{"compound": "D019 Fe3Ga", "system": "spins up-up-down", "method": "r2SCAN", "magnetic moment [μB per atom]": 0.5}
{"compound": "monoclinic Pb2MgCdSn2Se6", "space_group": "C2", "system": "-1.5% biaxial strain in the (010) plane", "method": "HSE06", "volume [Å³ per atom]": 26}
{"compound": "trigonal Fe7Co2", "space_group": "P-3m1", "system": "+1% biaxial strain in the (0001) plane", "method": "optPBE-vdW", "magnetic moment [μB per atom]": 2.3}
{"compound": "trigonal In3GaPAs3", "space_group": "P3m1", "system": "-0.75% biaxial strain in the (0001) plane", "method": "r2SCAN", "strain normal to the (0001) plane [%]": 0.363}
{"compound": "C10H4Sb2S2", "space_group": "P21/c", "method": "PBEsol+D3", "density of states within about 0.4 eV of the Fermi level [states/eV per atom]": 0.100}
{"compound": "orthorhombic MgSc3N", "space_group": "Cmmm", "method": "BEEF-vdW", "calculated band gap [eV]": 0.0}
{"compound": "C5H11NO5", "space_group": "Cc", "system": "at 2 GPa", "method": "rVV10", "calculated smallest direct gap [eV]": 4.820}
{"compound": "tetragonal VWMoMn", "space_group": "P42/mmc", "method": "MACE-MPA-0 (machine-learned potential)", "energy relative to the F-43m order [meV/atom]": 2.118}
{"compound": "trigonal Co5Al3", "space_group": "P3m1", "system": "on the lattice of Cu5Al3", "method": "HSE06", "magnetic moment [μB per atom]": 1.2}
{"compound": "hexagonal YPt2Sn", "space_group": "P63/mmc", "system": "+3% uniaxial strain along [1-100]", "method": "PET-OMAD-S (machine-learned potential)", "volume [Å³ per atom]": 20}
{"compound": "rhombohedral Fe3C", "space_group": "R-3c", "system": "spins up-up-down", "observed": "Fe3C (cementite, Pnma): saturation moment per atom = 1.2 μB (291 K, average per Fe atom at 18 C)", "method": "r2SCAN", "magnetic moment [μB per atom]": 0.5}
{"compound": "CaLu3Se4", "space_group": "Cmmm", "method": "r2SCAN", "density of states within about 0.2 eV of the Fermi level [states/eV per atom]": 0.407, "shear modulus (Hill average) [GPa]": 43.33, "Young's modulus (Hill average) [GPa]": 110.4, "Poisson's ratio (Hill average)": 0.273, "longitudinal speed of sound in a polycrystal [km/s]": 4.160, "transverse speed of sound in a polycrystal [km/s]": 2.323}
{"compound": "rhombohedral Ge4SSe2Te", "space_group": "R3m", "method": "r2SCAN", "electron effective mass [electron masses]": 0.25}
{"compound": "monoclinic Hf3Zr2N4", "space_group": "C2/m", "system": "at 7.5 GPa", "method": "MS-B86bl", "density of states within about 0.2 eV of the Fermi level [states/eV per atom]": 0.344}
{"compound": "Cs2CrBr6", "space_group": "Fm-3m", "system": "+1% uniaxial strain along [110]", "method": "HSE06", "largest spin moment on one atom [μB]": 3.056}
{"compound": "hexagonal SrNiO3", "method": "HSE06", "calculated smallest direct gap [eV]": 3.324}
{"compound": "B2NP", "space_group": "P3m1", "method": "rev-vdW-DF2", "density of states within about 0.4 eV of the Fermi level [states/eV per atom]": 0.269}
{"compound": "orthorhombic LuGaO3", "space_group": "Imma", "method": "r2SCAN", "formation energy [eV per atom]": -2.9}
{"compound": "rhombohedral Co4ZnSi3", "space_group": "R3", "method": "PBEsol", "magnetic moment [μB per atom]": 0.2}
{"compound": "hexagonal CaInSn", "space_group": "P63/mmc", "system": "at 1 GPa", "method": "HSE06", "calculated band gap [eV]": 0.0}
{"compound": "tetragonal PdAl8", "space_group": "I4/mmm", "method": "PBEsol", "calculated band gap [eV]": 0.0}
{"compound": "trigonal Cd2Mg4S5Se", "space_group": "P3m1", "system": "+1.5% shear strain between [11-20] and [0001]", "method": "MS0", "hole mass (harmonic mean over directions) [m_e]": 0.498}
{"compound": "36H-SiC", "space_group": "P3m1", "system": "+1% biaxial strain in the (0001) plane", "observed": "unstrained SiC (3C, F-43m): smallest direct gap = 6.0 eV (298 K)", "method": "optB86b-vdW", "calculated smallest direct gap [eV]": 2.965}
{"compound": "trigonal Ga8TeSe4S3", "space_group": "P3m1", "system": "at 2 GPa", "method": "HSE06+D3", "volume [Å³ per atom]": 23}